DFT results

Within DFT-r2SCAN, Cd on Ga's site in beta-Ga2O3 in C2/m (octahedral Ga site, charge -1) is found to have a 5th to 6th shortest Cd–O interatomic distance of 2.33 angstrom and a radial spring constant between cadmium and the 5th to 6th closest oxygen atoms of 3.0 eV/Å².